| crystal | space group | case | theory | lattice parameter a [Å] | lattice parameter c [Å] | mass density [g/cm³] | mean nearest-neighbor separation [Å] | shortest bond length from Si to its first coordination sphere [Å] | longest Si bond length in the first coordination shell [Å] |
|---|---|---|---|---|---|---|---|---|---|
| ordered Ge0.75Si0.25 | P-6m2 | -2% [0001] uniaxial strain | DFT-PBEsol | 3.980 | 12.75 | 4.670 | 2.407 | 2.349 | 2.418 |